TiTaS2 [Imm2], (100) surface, 4.9 Å film by DFT-PBE -> near-Fermi-level density of states (DOS, window half-width ≈ 0.2 eV) 0.536 states/eV per atom
W2MoSi6 (tungsten molybdenum silicide) [C2/m], (001)-oriented surface, 8.9 Å slab by DFT-PBE -> near-Fermi-level density of states (DOS, window half-width ≈ 0.2 eV) 0.489 states/eV per atom
TiSi, (010) film, about 13 Å thick by optB88-vdW -> near-Fermi-level density of states (DOS, window half-width ≈ 0.2 eV) 0.675 states/eV per atom
intermetallic LiAg3 (100) [I4/mmm], 3.9 Å slab by PBE+D4 (remark: doubtful) -> near-Fermi-level density of states (DOS, window half-width ≈ 0.2 eV) 0.194 states/eV per atom
η2-AlCu (100), 18.7 Å slab by DFT-PBEsol -> near-Fermi-level density of states (DOS, window half-width ≈ 0.2 eV) 0.253 states/eV per atom
ε-FeSi [P213], (001) surface, 11.2 Å film by MS2 (remark: doubtful: the average over energy may be far from the value at the Fermi level itself, and can even change the other way) -> near-Fermi-level density of states (DOS, window half-width ≈ 0.2 eV) 0.654 states/eV per atom
manganese monoarsenide (100) [Pnma], 10.8 Å slab by DFT-PBE -> near-Fermi-level density of states (DOS, window half-width ≈ 0.2 eV) 0.502 states/eV per atom, spin polarization near the Fermi level -26.07 %, highest spin moment of any atom 3.410 μB
tungsten diphosphide (010) [Cmc21], 22.3 Å slab by DFT-PBEsol -> near-Fermi-level density of states (DOS, window half-width ≈ 0.2 eV) 0.287 states/eV per atom